atomic F adsorbate on the Al termination of Al3Ta(110) after preadsorption of C2H5 to a surface density of 2.9 per nm², cell cross-section 1.4 nm^2 by rev-vdW-DF2 -> shortest bond from adsorbate F to surface Al 1.90 Å